the gas-phase dissociative ionization e⁻ + MoCpCl(CO)3 → MoCp(CO)3⁺ + Cl + 2 e⁻ / PBE0-D3(BJ)//ωB97X-D3(BJ) (remark: not checked against measurements) / thermochemical threshold at 0 K 10.44 eV
hexagonal HfCuGa (P6$_{3}$/mmc), cell and coordinates from the r²SCAN meta-GGA / r2SCAN + Boltzmann transport with a constant mean free path (remark: this method missed its lab check; the lattice has imaginary phonons at 295 K in one or more functionals) / 1/(e·abs(mean R$_{H}$)) at 295 K 2.92 ×10²² cm⁻³ / Hall-effect mobility at 295 K per nm of carrier mean free path 2.04 cm2/V·s
a-InGaZnO$_{4}$ (cooling rate 3 K/ps), O atom (neighbours Ga at 1.93 Å (which has 5 O), Zn at 2.00 Å (4 O), Ga at 2.00 Å (5 O), In at 2.32 Å (6 O); 2.28 Å from the defect) at an O vacancy holding one H (charge -1; as H on metal; the missing O was bonded to 1 In, 1 Ga and 2 Zn; nearest metals Zn at 1.6 Å, Zn at 1.9 Å, Ga at 2.2 Å, In at 2.6 Å and Ga at 3.0 Å) / HSE06 ΔSCF on r2SCAN geometries (remark: not checked against measurements; a learned potential made the glass; metals trap two of the electrons, and in HSE06 such forms are almost never as stable as charge +1; without the cell's charged background, about 0.2 eV higher per unit of positive charge) / E$_{B}$(O 1s) − ⟨E$_{B}$(O 1s, defect-free film)⟩ 0.23 eV
amorphous In-Zn oxide (In:Zn = 1:3), In atom (bonded to 5 O; 3.42 Å from the defect) at interstitial H (charge -1; as H on metal; nearest metals Zn at 1.6 Å, Zn at 1.8 Å, Zn at 1.8 Å, Zn at 2.5 Å and Zn at 3.3 Å) / LAK on r2SCAN geometries (remark: such values missed their lab check, which had only other elements; a learned potential made the glass; usually not the lowest form at this charge; the sign means little, as η is near 1) / indium-115 quadrupolar coupling C_Q -255 MHz
free-standing (110)-oriented anatase TiO$_{2}$ film (I41/amd, 18 cation layers thick), adsorbate-free / r2SCAN+rVV10 (remark: not checked against measurements) / tensile (+) or compressive (−) surface stress along the cell's 5.34 Å axis -1.22 N/m / surface stress τ transverse to the 5.34 Å unit-cell edge (τ > 0 tensile) 0.75 N/m / magnitude of the surface stress f$_{xy}$ (x along the 5.34 Å cell edge) 1.03 N/m
Ga$_{2}$O$_{3}$ (amorphous), O atom (bonded to 4 Ga; to 3 Ga without the defect; 2.87 Å from the defect) at an O vacancy (charge +2; the missing O was bonded to 3 Ga; nearest metals Ga at 2.4 Å, Ga at 2.5 Å, Ga at 2.6 Å, Ga at 3.5 Å and Ga at 3.5 Å) / HSE06 on r2SCAN geometries (remark: such values missed their lab check; a learned potential made the glass; includes a lasting rearrangement of the glass) / C_Q(¹⁷O) 2.81 MHz
Si DB with N_2O backbonding near the Si$_{2}$N$_{2}$O/Si(001) interface, 3.4 Å into the amorphous Si2N2O from interface 2, total charge 0, reaction: Si-H + NH3 → Si-NH2 + H2 / r2SCAN+rVV10 (remark: one path at one site in one model; the bonds that change differ from those named; not checked against measurements) / energy of the initial state with respect to a lone neutral passivated site and a free NH$_{3}$ molecule 0.23 eV / TS energy vs. isolated neutral passivated site + NH$_{3}$(g) 2.56 eV / product-state energy referenced to the isolated neutral passivated defect and gaseous NH$_{3}$ 1.61 eV
reaction AlOF$_{2}$(g) → AlF$_{2}$(g) + O(g) / B2GP-PLYP-D3(BJ)//ωB97X-D3(BJ) (remark: not checked against measurements) / bond dissociation energy (BDE) at 0 K 4.49 eV
4-layer stack of H-MoTe2 in AbA BcB CaC AbA stacking, stacking sequence read from the bottom up, capital letters denote anions / rev-vdW-DF2 (remark: not checked against measurements) / out-of-plane distance between the interfacial atomic planes of layers 1 and 2 from the bottom 3.440 Å / out-of-plane distance between the interfacial atomic planes of layers 2 and 3 from the bottom 3.441 Å / out-of-plane distance between the interfacial atomic planes of layers 3 and 4 from the bottom 3.440 Å
Mn substitution for Al at the coincidence-lattice interface between Al$_{3}$Sc(111) and O-terminated α-quartz SiO$_{2}$(0001), 0.87 nm² of interface per solute atom, surface cell ratio 3:4, relative rotation 30°, residual SiO$_{2}$ strain 1.7% / 1.7% / RPBE (remark: the same calculation in r2SCAN missed its lab check; an idealized interface, with no sites tried inside the SiO2; the partner has distorted; a lower structure may exist; the conductor would break within itself first; the fracture surfaces are metastable; the bare oxygen-rich face may have a lower form) / Rice-Wang strengthening energy per solute atom (positive = strengthening, negative = embrittling), solute remaining on the Al$_{3}$Sc surface 0.21 eV
Al$_{0.75}$Sc$_{0.25}$N (wurtzite), Mg content 4.17% and Hf content 4.17% of cation sites, cell and ions relaxed to zero stress, one Al$_{32}$Sc$_{12}$Hf$_{2}$Mg$_{2}$N$_{48}$ SQS cell, single ferroelectric domain / r2SCAN+rVV10 (remark: this method missed its lab check) / d33 18.6 pm/V / d31 -6.9 pm/V / d15 -2.7 pm/V / thin-film piezoelectric coefficient d33,f along c, substrate-clamped 10.62 pm/V
clean (100)-oriented tungsten surface, one impact of a neutral 8 eV He atom, incident along the normal, on a line that passes 0.35 Å from W 1.5 Å below the top and 1.87 Å from W 3.1 Å below the top, slab at 0 K, depths below the host's highest atom, negative above it / r2SCAN molecular dynamics (remark: one trajectory, not a mean) / instantaneous separation r between the projectile and its nearest neighbour at 22.7 fs 1.52 Å / instantaneous separation r between the projectile and its nearest neighbour at 28.2 fs 1.43 Å / instantaneous separation r between the projectile and its nearest neighbour at 32.8 fs 1.88 Å / instantaneous separation r between the projectile and its nearest neighbour at 36.6 fs 2.44 Å / instantaneous separation r between the projectile and its nearest neighbour at 43.8 fs 3.32 Å / instantaneous separation r between the projectile and its nearest neighbour at 47.3 fs 3.78 Å